Calculated properties

compound & symmetry & system & method & result \\
\hline
WMoZrO$_8$ & Cc & - & B3PW91 & median energy of the optical transitions 8.902 eV \\
La4SnSb2 & I-42d & In substituting for Sn, 1 in 4 & DFT-LDA & density of states within about 0.4 eV of the Fermi level 0.840 states/eV per atom \\